Relaxed structures from a DFT study of SiHCl3 adsorbed on Si-terminated NbSi2(10-12) precovered with 5.2 I per nm²

They can include metastable forms and reference structures, such as a clean host or a free molecule. Learned potentials proposed many of the starting structures, and made any amorphous part.

A slab (Cl3HI8Nb27Si61), relaxed in rev-vdW-DF2 with the first 45 atoms held:
100
Lattice="14.3393 0 0 -4.658 10.7008 0 0 0 27.5" pbc="T T F"
Si 10.837 1.617 6
Si 6.56 2.243 6.037
Si -0.275 5.184 6
Si 9.787 5.81 6.037
Si 2.952 8.751 6
Si -1.325 9.377 6.037
Si 13.782 0.504 6.487
Si 2.67 4.071 6.487
Si 5.897 7.638 6.487
Nb 8.364 0.541 6.881
Si 4.105 1.081 6.863
Nb 11.592 4.108 6.881
Si 7.332 4.648 6.863
Nb 0.479 7.674 6.881
Si 10.559 8.215 6.863
Nb 0.284 2.986 7.313
Nb 3.511 6.553 7.313
Nb 6.738 10.12 7.313
Nb 1.702 0.082 7.744
Nb 4.929 3.648 7.744
Nb 8.156 7.215 7.744
Si 9.119 3.031 7.763
Si -1.993 6.598 7.763
Si 1.234 10.165 7.763
Si 12.238 1.901 8.138
Si 1.126 5.468 8.138
Si 4.353 9.035 8.138
Si 6.803 2.023 8.588
Si 2.526 2.649 8.626
Si 10.03 5.59 8.588
Si 5.753 6.216 8.626
Si -1.082 9.157 8.588
Si 8.981 9.783 8.626
Si 9.748 0.911 9.076
Si -1.364 4.478 9.076
Si 1.863 8.045 9.076
Nb 4.331 0.947 9.47
Si 0.071 1.487 9.451
Nb 7.558 4.514 9.47
Si 3.298 5.054 9.451
Nb 10.785 8.081 9.47
Si 6.525 8.621 9.451
Nb 10.589 3.393 9.901
Nb -0.523 6.96 9.901
Nb 2.704 10.526 9.901
Nb 12.015 0.506 10.289
Si 5.097 3.435 10.323
Nb 0.9 4.069 10.286
Si 8.326 6.999 10.322
Nb 4.123 7.629 10.282
Si -2.792 10.568 10.326
Si 8.226 2.292 10.709
Si 11.452 5.866 10.703
Si 0.336 9.43 10.705
Si 12.837 3.068 11.148
Si 1.725 6.634 11.146
Si 4.947 10.188 11.12
Si 2.689 2.411 11.238
Si 5.917 5.98 11.24
Si 9.139 9.546 11.24
Si 5.727 1.312 11.742
Si 8.966 4.878 11.744
Si -2.149 8.444 11.748
Nb 0.279 1.391 11.993
Nb 3.505 4.956 11.993
Nb 6.733 8.516 11.998
Si 10.491 1.86 12.188
Si -0.638 5.421 12.177
Si 2.597 8.996 12.18
Nb 3.349 0.207 12.439
Nb 6.579 3.776 12.438
Nb 9.809 7.34 12.434
Nb 11.236 4.385 12.838
Nb 0.12 7.945 12.84
Si 12.296 0.365 12.915
Nb 7.985 0.83 12.868
Si 1.168 3.927 12.903
Si 4.36 7.444 12.91
Si 4.217 2.76 13.111
Si 7.458 6.319 13.105
Si -3.676 9.887 13.11
Si 8.918 3.129 13.516
Si -2.2 6.686 13.514
Si 5.236 9.966 13.52
Si 1.017 10.24 13.515
Si -1.068 2.94 13.733
Si 2.074 6.408 13.735
I 3.151 1.524 15.107
I 6.404 5.084 15.119
I 9.596 8.634 15.13
I 6.886 0.474 15.583
I 10.18 4.033 15.561
I -0.958 7.598 15.56
H 11.479 0.193 15.956
I -0.58 2.446 16.197
I 2.533 5.786 16.169
Cl 5.275 8.586 16.772
Si 6.334 10.29 17.212
Cl 9.769 0.909 18.191
Cl 7.897 9.797 18.437

A slab (Cl3HI8Nb27Si61), relaxed in rev-vdW-DF2 with the first 45 atoms held:
100
Lattice="14.3393 0 0 -4.658 10.7008 0 0 0 27.5" pbc="T T F"
Si 10.837 1.617 6
Si 6.56 2.243 6.037
Si -0.275 5.184 6
Si 9.787 5.81 6.037
Si 2.952 8.751 6
Si -1.325 9.377 6.037
Si 13.782 0.504 6.487
Si 2.67 4.071 6.487
Si 5.897 7.638 6.487
Nb 8.364 0.541 6.881
Si 4.105 1.081 6.863
Nb 11.592 4.108 6.881
Si 7.332 4.648 6.863
Nb 0.479 7.674 6.881
Si 10.559 8.215 6.863
Nb 0.284 2.986 7.313
Nb 3.511 6.553 7.313
Nb 6.738 10.12 7.313
Nb 1.702 0.082 7.744
Nb 4.929 3.648 7.744
Nb 8.156 7.215 7.744
Si 9.119 3.031 7.763
Si -1.993 6.598 7.763
Si 1.234 10.165 7.763
Si 12.238 1.901 8.138
Si 1.126 5.468 8.138
Si 4.353 9.035 8.138
Si 6.803 2.023 8.588
Si 2.526 2.649 8.626
Si 10.03 5.59 8.588
Si 5.753 6.216 8.626
Si -1.082 9.157 8.588
Si 8.981 9.783 8.626
Si 9.748 0.911 9.076
Si -1.364 4.478 9.076
Si 1.863 8.045 9.076
Nb 4.331 0.947 9.47
Si 0.071 1.487 9.451
Nb 7.558 4.514 9.47
Si 3.298 5.054 9.451
Nb 10.785 8.081 9.47
Si 6.525 8.621 9.451
Nb 10.589 3.393 9.901
Nb -0.523 6.96 9.901
Nb 2.704 10.526 9.901
Nb 12.008 0.494 10.282
Si 5.093 3.433 10.326
Nb 0.904 4.074 10.288
Si 8.322 7.001 10.322
Nb 4.127 7.637 10.286
Si -2.787 10.567 10.324
Si 8.221 2.296 10.707
Si 11.452 5.86 10.705
Si 0.339 9.433 10.704
Si 12.829 3.042 11.114
Si 1.727 6.64 11.149
Si 4.952 10.203 11.148
Si 2.686 2.41 11.238
Si 5.915 5.977 11.238
Si 9.142 9.545 11.239
Si 8.951 4.878 11.74
Si -2.147 8.444 11.746
Si 5.734 1.309 11.75
Nb 0.278 1.38 12.001
Nb 3.503 4.957 11.994
Nb 6.73 8.521 11.992
Si 10.484 1.861 12.182
Si -0.623 5.433 12.183
Si 2.588 8.992 12.177
Nb 3.351 0.206 12.438
Nb 6.574 3.773 12.441
Nb 9.806 7.34 12.435
Nb 8.004 0.811 12.842
Nb 0.122 7.951 12.841
Si 12.257 0.322 12.913
Si 1.194 3.956 12.915
Nb 11.212 4.398 12.86
Si 4.394 7.5 12.904
Si 4.209 2.753 13.114
Si 7.444 6.326 13.109
Si -3.66 9.882 13.106
Si -1.124 2.952 13.512
Si 8.907 3.105 13.512
Si -2.197 6.695 13.516
Si 1.023 10.253 13.517
Si 2.164 6.516 13.739
Si 5.32 9.993 13.735
I 3.12 1.519 15.128
I 6.393 5.088 15.111
I 9.624 8.625 15.111
I 6.923 0.467 15.562
I 10.143 4.035 15.582
I -0.939 7.592 15.566
H 12.589 1.173 16.019
I 2.628 5.95 16.182
I 5.755 9.342 16.175
Cl -0.352 3.563 16.871
Si 13.154 1.73 17.266
Cl 0.287 0.49 17.974
Cl 11.705 1.926 18.692

A slab (Cl3HI8Nb27Si61), relaxed in rev-vdW-DF2 with the first 45 atoms held:
100
Lattice="14.3393 0 0 -4.658 10.7008 0 0 0 27.5" pbc="T T F"
Si 10.837 1.617 6
Si 6.56 2.243 6.037
Si -0.275 5.184 6
Si 9.787 5.81 6.037
Si 2.952 8.751 6
Si -1.325 9.377 6.037
Si 13.782 0.504 6.487
Si 2.67 4.071 6.487
Si 5.897 7.638 6.487
Nb 8.364 0.541 6.881
Si 4.105 1.081 6.863
Nb 11.592 4.108 6.881
Si 7.332 4.648 6.863
Nb 0.479 7.674 6.881
Si 10.559 8.215 6.863
Nb 0.284 2.986 7.313
Nb 3.511 6.553 7.313
Nb 6.738 10.12 7.313
Nb 1.702 0.082 7.744
Nb 4.929 3.648 7.744
Nb 8.156 7.215 7.744
Si 9.119 3.031 7.763
Si -1.993 6.598 7.763
Si 1.234 10.165 7.763
Si 12.238 1.901 8.138
Si 1.126 5.468 8.138
Si 4.353 9.035 8.138
Si 6.803 2.023 8.588
Si 2.526 2.649 8.626
Si 10.03 5.59 8.588
Si 5.753 6.216 8.626
Si -1.082 9.157 8.588
Si 8.981 9.783 8.626
Si 9.748 0.911 9.076
Si -1.364 4.478 9.076
Si 1.863 8.045 9.076
Nb 4.331 0.947 9.47
Si 0.071 1.487 9.451
Nb 7.558 4.514 9.47
Si 3.298 5.054 9.451
Nb 10.785 8.081 9.47
Si 6.525 8.621 9.451
Nb 10.589 3.393 9.901
Nb -0.523 6.96 9.901
Nb 2.704 10.526 9.901
Nb 12.016 0.507 10.288
Si 5.095 3.434 10.322
Nb 0.9 4.07 10.286
Si 8.325 7 10.324
Nb 4.123 7.628 10.282
Si -2.792 10.567 10.326
Si 8.225 2.293 10.705
Si 11.451 5.866 10.704
Si 0.336 9.43 10.707
Si 12.839 3.073 11.149
Si 1.725 6.636 11.148
Si 4.944 10.176 11.113
Si 2.688 2.41 11.238
Si 5.915 5.978 11.24
Si 9.141 9.544 11.238
Si 5.724 1.311 11.74
Si 8.965 4.878 11.745
Si -2.151 8.443 11.75
Nb 0.276 1.39 11.994
Nb 3.503 4.954 11.992
Nb 6.732 8.514 12.001
Si 10.489 1.866 12.183
Si -0.639 5.425 12.177
Si 2.599 8.995 12.182
Nb 3.347 0.206 12.441
Nb 6.578 3.773 12.435
Nb 9.806 7.34 12.438
Nb 11.235 4.384 12.841
Nb 0.119 7.945 12.842
Si 12.306 0.39 12.915
Nb 7.985 0.831 12.86
Si 1.168 3.933 12.904
Si 4.372 7.456 12.913
Si 4.217 2.759 13.109
Si 7.453 6.315 13.106
Si -3.676 9.887 13.114
Si 8.915 3.128 13.516
Si -2.204 6.686 13.517
Si 5.331 10.087 13.511
Si 1.022 10.238 13.512
Si -1.063 2.95 13.739
Si 2.093 6.427 13.735
I 3.166 1.521 15.111
I 6.397 5.059 15.111
I 9.574 8.653 15.128
I 6.916 0.467 15.582
I 10.173 4.026 15.566
I -0.962 7.601 15.562
H 4.724 8.298 16.012
I -0.598 2.384 16.182
I 2.529 5.776 16.175
Cl 6.108 10.695 16.869
Si 5.283 8.857 17.261
Cl 6.759 7.625 17.973
Cl 3.829 9.045 18.683

A slab (I8Nb27Si60), relaxed in rev-vdW-DF2 with the first 45 atoms held:
95
Lattice="14.3393 0 0 -4.658 10.7008 0 0 0 27.5" pbc="T T F"
Si 10.837 1.617 6
Si 6.56 2.243 6.037
Si -0.275 5.184 6
Si 9.787 5.81 6.037
Si 2.952 8.751 6
Si -1.325 9.377 6.037
Si 13.782 0.504 6.487
Si 2.67 4.071 6.487
Si 5.897 7.638 6.487
Nb 8.364 0.541 6.881
Si 4.105 1.081 6.863
Nb 11.592 4.108 6.881
Si 7.332 4.648 6.863
Nb 0.479 7.674 6.881
Si 10.559 8.215 6.863
Nb 0.284 2.986 7.313
Nb 3.511 6.553 7.313
Nb 6.738 10.12 7.313
Nb 1.702 0.082 7.744
Nb 4.929 3.648 7.744
Nb 8.156 7.215 7.744
Si 9.119 3.031 7.763
Si -1.993 6.598 7.763
Si 1.234 10.165 7.763
Si 12.238 1.901 8.138
Si 1.126 5.468 8.138
Si 4.353 9.035 8.138
Si 6.803 2.023 8.588
Si 2.526 2.649 8.626
Si 10.03 5.59 8.588
Si 5.753 6.216 8.626
Si -1.082 9.157 8.588
Si 8.981 9.783 8.626
Si 9.748 0.911 9.076
Si -1.364 4.478 9.076
Si 1.863 8.045 9.076
Nb 4.331 0.947 9.47
Si 0.071 1.487 9.451
Nb 7.558 4.514 9.47
Si 3.298 5.054 9.451
Nb 10.785 8.081 9.47
Si 6.525 8.621 9.451
Nb 10.589 3.393 9.901
Nb -0.523 6.96 9.901
Nb 2.704 10.526 9.901
Nb 12.015 0.506 10.285
Si 5.095 3.434 10.323
Nb 0.9 4.069 10.287
Si 8.325 7 10.322
Nb 4.123 7.628 10.281
Si -2.792 10.567 10.326
Si 8.226 2.292 10.707
Si 11.452 5.866 10.703
Si 0.336 9.431 10.706
Si 12.839 3.071 11.148
Si 1.725 6.635 11.147
Si 4.946 10.183 11.123
Si 2.688 2.411 11.24
Si 5.914 5.979 11.24
Si 9.14 9.544 11.237
Si 5.725 1.312 11.743
Si 8.967 4.877 11.743
Si -2.15 8.444 11.749
Nb 0.276 1.388 11.992
Nb 3.503 4.955 11.993
Nb 6.733 8.515 11.999
Si 10.489 1.862 12.185
Si -0.639 5.424 12.175
Si 2.597 8.995 12.181
Nb 3.347 0.207 12.442
Nb 6.578 3.776 12.438
Nb 9.807 7.339 12.435
Nb 11.235 4.384 12.838
Nb 0.118 7.945 12.841
Si 12.297 0.371 12.907
Nb 7.985 0.831 12.866
Si 1.159 3.928 12.909
Si 4.364 7.451 12.911
Si 4.217 2.761 13.111
Si 7.457 6.315 13.101
Si -3.677 9.886 13.111
Si 8.915 3.13 13.514
Si -2.203 6.685 13.514
Si 5.283 10.018 13.526
Si 1.02 10.239 13.515
Si -1.09 2.91 13.735
Si 2.082 6.416 13.735
I 3.151 1.527 15.11
I 6.397 5.087 15.118
I 9.583 8.64 15.126
I 6.899 0.47 15.588
I 10.17 4.04 15.561
I -0.961 7.596 15.559
I -0.672 2.267 16.171
I 2.543 5.811 16.173
